DFT-HSE06 gives Pb4Rh2Au2CN (I4/mmm) a ΔH_f of 0.41 eV per atom.

DFT-HSE06 predicts that PtCuAl3 (I4mm) (remark: doubtful: it includes the strain energy of another functional's geometry) has a ΔH_f of -0.54 eV per atom.